DFT results

Crystal	Symmetry	System	measured	Theory	Remark	Result
P42/nmc tetragonal HfO₂, Gd on 6.25% of cation sites, compensating O vacancies on 1.56% of O sites	-	epitaxial constraint: polar phase (111), biaxial strain +1%, orientation of lowest energy for this phase, 1 SQS, Hf₃₀Gd₂O₆₃	-	LDA	not checked against measurements; the tetragonal cell is distorted, and is tetragonal only on average	mean optical permittivity 5.11
Hf(N(CH3)2)2(NH2) adsorbed on Hf/N-terminated HfN(100)	-	-	-	r²SCAN+rVV10//rev-vdW-DF2	the same calculation in rev-vdW-DF2 missed its lab check; the program warned about an electronic state	formation energy (against Hf(s), CH4(g), NH3(g) and H2(g)) -0.30 eV
bare Ru(0001)	-	Ti atom (in Cl3Ti; bonded to 3 Cl, and to Ru of the surface) of the adsorbed product of the step TiCl4 → TiCl3* + Cl*, coverage 0.99 per nm²	-	PBEsol ΔSCF on r²SCAN+rVV10 geometries	not checked against measurements; the product may have lower forms; less sure for a transition metal in a compound	core-level Ti 2p3/2 binding-energy shift (relative to Ti bonded to 4 Cl in gaseous TiCl4, after adding the adsorbate-free surface's work function) -4.85 eV
Si_Al substitutional defect at the coincidence interface between Al₃Sc(111) and O-terminated SiO₂(0001) (α-quartz)	-	A = 0.87 nm² per solute, coincidence lattice of 3:4 surface meshes, azimuthal rotation 30°, SiO₂ strained by 1.7% and 1.7%	-	RPBE	the same calculation in r2SCAN missed its lab check; an idealized interface, with no sites tried inside the SiO2; the partner has distorted; a lower structure may exist; the conductor would break within itself first; the fracture surfaces are metastable; the bare oxygen-rich face may have a lower form	Rice-Wang change in the work of separation per solute atom (negative if embrittling) (solute on the Al3Sc fracture surface) 0.09 eV
SiMe3(NHSiMe3) adsorbed on a free monolayer of MoS2	-	coverage 0.72 per nm², intact	-	RPBE-D3//r²SCAN+rVV10	not checked against measurements	adsorption energy (negative if bound) -0.66 eV
CH₃CH(CH₃)NCH₂(ads) on CoSi₂(111) with Si termination	-	-	-	detailed balance with unit sticking on rev-vdW-DF2	this method missed its lab check on binding energies	log10 of the desorption rate constant in s⁻¹ (200 °C) 3.4; log10 of the desorption rate constant in s⁻¹ (300 °C) 6.0; log10 of the desorption rate constant in s⁻¹ (400 °C) 7.8
isolated system of one neutral nitrogen atom and one neutral iron atom	-	lowest electronic state found, head-on collision, vs. center-of-mass energy	-	scalar-relativistic ωB97M-V	not checked against measurements	distance of closest approach (at 1000 eV) 0.3562 Å; distance of closest approach (at 3000 eV) 0.2212 Å
diamond cubic Si	Fd3̄m, #227	Pt_Si–Hᵢ, net spin moment: 1 μB for charge 0, 0 μB for charge -1	-	HSE	the spin is unsure; the carrier changes its orbital on the way; such barriers missed their lab check, and real ones can be far lower	Marcus capture barrier (hole capture at charge -1) 0.51 eV
Cl-doped amorphous In-Zn-O (one Cl_O, In:Zn = 1:2)	-	charge -1, as a chloride ion, with two electrons trapped near it, with Cl bonded to Zn at 2.37 Å, In at 2.60 Å, In at 2.67 Å, Zn at 2.75 Å	-	r²SCAN	a learned potential made the glass; in a larger cell the conduction band may take its electrons	highest harmonic wavenumber of the defect's atoms, with the host held 289 cm-1; Bader charge of that Cl -0.67 e
gas-phase dissociation tBu-amd → CH3CNC(CH3)3 + NtBu	-	parent molecule: the neutral radical of the N,N'-di-tert-butylacetamidinato ligand	-	ωB97M-V//ωB97X-D3(BJ)	not checked against measurements	bond dissociation energy at 0 K 3.15 eV
hydroxylated m-ZrO₂(1̄11), OH_br density = 4.5 nm⁻² (br = bridging)	-	reaction O-H* + Hf(NMe2)4 → O-Hf(NMe2)3* + HNMe2 (first ligand exchange), 1.33 nm² supercell	-	ωB97M-V//r²SCAN+rVV10	not checked against measurements	adsorption energy before reaction (negative if bound) -3.26 eV; reaction energy (from the separated reactants to the separated products) -3.01 eV; reaction energy (from the separated reactants to the separated products, at the best site found) -3.37 eV; reaction energy (from the separated reactants to the adsorbed products, before desorption) -3.69 eV; desorption energy of the gaseous product 0.68 eV
MoO(NH)Cl4 adsorbed on Mo/N-terminated β-Mo2N(001)	-	-	-	r²SCAN+rVV10//rev-vdW-DF2	the same calculation in rev-vdW-DF2 missed its lab check	formation energy (against Mo(s), HCl(g), NH3(g), H2O(g) and H2(g)) -6.28 eV
OH-terminated α-cristobalite SiO₂(101) bearing 4.9 single Si–OH groups per square nanometer	-	surface O atom (bonded to H and Si, and to Hf of the adsorbate; donating an H bond to Br; 0.3 Å below the adsorbate-free surface's top heavy atom) beside intact adsorbed HfBr4, adsorbate coverage of 0.61 per nm²	-	r²SCAN+rVV10	-	bond length O-H 0.97 Å; bond length O-Si 1.67 Å; bond length O-Hf (to the adsorbate) 2.47 Å; hydrogen-bond length from H to its acceptor (donated to Br) 2.49 Å
indium gallium zinc oxide InGaZnO₄	P2/m, #10	Fᵢ defect, Ga and Zn ordered in rows, charge +2, spin 3/2, about Cs symmetry, nucleus: O with 1 Ga at 1.90 Å and 2 Zn at 1.98 to 2.02 Å, 6.61 Å from the atom with the most spin, mean of 2 alike	-	r²SCAN on HSE06 geometries	-	quadrupole coupling eQVzz/h of ¹⁷O -4.45 MHz; net spin on the atom (in its Voronoi cell) 0.314 electrons
AlN	F-43m	extrinsic stacking fault on (111)	-	LDA on r²SCAN geometries	not checked against measurements	fault energy -159 mJ/m²
slab model of the orthorhombic Pca21 HfO₂ (010) surface (free-standing, 6 cation layers)	-	polar along c, each face carrying 1 NH in place of 1 O per 26 Å²	-	r²SCAN+rVV10	not checked against measurements	mean bond length in cation layer 1 (counted from the surface, mean of both faces) 2.093 Å; mean bond length in cation layer 2 (counted from the surface, mean of both faces) 2.106 Å; mean bond length in cation layer 3 (counted from the surface, mean of both faces) 2.131 Å
β-Si₃N₄	-	Ge_N defect, charge -2, spin 1/2, on the N site with 3 Si at a mean 1.74 Å, about Cs symmetry, nucleus: N with 3 Si at 1.74 to 1.75 Å, 2.67 Å from the atom with the most spin	-	DD-PBE0 on HSE06 geometries	this charge is never the stable one	isotropic ¹⁴N hyperfine coupling a 2.80 MHz; axial ¹⁴N hyperfine coupling b (A∥ = a + 2b) 1.00 MHz; quadrupole coupling eQVzz/h of ¹⁴N -2.12 MHz; net spin on the atom (in its Voronoi cell) 0.033 electrons
model native oxide of W: a-WO₃, 4.1 OH nm⁻²	-	MoCl5 adsorbed, surface cell area 1.46 nm²	-	rev-vdW-DF2//r²SCAN+rVV10	not checked against measurements; one patch of a glass that a learned potential made	molecular adsorption energy (negative if bound) -1.20 eV
interstitial oxygen in amorphous indium gallium zinc oxide (In:Ga:Zn = 5:1:3)	-	at a site where it rests at charge 0 as a peroxide ion, with O bonded to Ga at 2.03 Å, Zn at 2.14 Å, In at 2.37 Å, and O bonded to Zn at 2.13 Å, Zn at 2.21 Å, In at 2.31 Å, Fermi level at the conduction band minimum, against ½O2	-	r²SCAN	a learned potential made the glass; not checked against measurements, and a related check on crystals missed; one site in one model	formation energy (charge 0) 0.46 eV; formation energy (charge -2) -0.54 eV
the gas-phase ion-pair formation e⁻ + PdH2 → PdH⁺ + H⁻ + e⁻	-	-	-	PBE0-D3(BJ)//ωB97X-D3(BJ)	not checked against measurements; a species has a lower, rearranged form	thermochemical threshold energy at 0 K 9.28 eV
alpha-Ti	-	Sn_Ti defect	-	RPBE	the same calculation in PBEsol missed its lab check	lowest principal value of the elastic dipole (positive if it expands the crystal) 1.7 eV; middle principal value of the elastic dipole (positive if it expands the crystal) 1.7 eV; highest principal value of the elastic dipole (positive if it expands the crystal) 4.0 eV
an extra Sn atom in amorphous sp²-bonded BN	-	charge +1, Fermi level at mid-gap, mean over cells' lowest sites	-	HSE06 on r²SCAN geometries	not checked against measurements; the glass is a bond-switching model; the glass settled further in some cells; charge or spin leaves the guest in some cells; this method may prefer other sites	solution energy (against a free Sn atom) -2.26 eV
a Ge dangling bond (backed by three Ge) near the interface of GeO2 on Ge(001)	-	0.9 Å into the Ge from interface 1, total charge 0, reaction: Ge• + HF → Ge-F + H	-	RPBE	one path at one site in one model; a route with other bond changes is lower; may include a change elsewhere in the stack; not checked against measurements	energy of the transition state relative to the neutral dangling bond alone and HF in the gas 2.26 eV
Ti2TlC	P63/mmc	-	a = 3.15, c = 13.98 Å (MAX phase)	r²SCAN	-	lattice constant a 3.161 Å; lattice constant c 14.114 Å